Calculated properties

| crystal | system | functional | remark | lg(k/s⁻¹) for passage over the barrier from the adsorbed state at 300 °C | lg(k/s⁻¹) for passage over the barrier from the adsorbed state at 400 °C |
|---|---|---|---|---|---|
| α-cristobalite SiO2(101) with 4.9 single silanols per nm² | reaction O-B(OEt)2* + H2O → O-B(OH)(OEt)* + EtOH (co-reactant's ligand exchange; following O-H* + B(OEt)3 → O-B(OEt)2* + EtOH; the grafted B is bonded to one O of the surface), 1.63 nm² cell | transition-state theory on HSE06-D3(BJ)//r2SCAN+rVV10 with a CCSD(T) cluster correction | r2SCAN+rVV10 missed its lab check on barriers; the products lie above the transition state | 5.0 | 6.0 |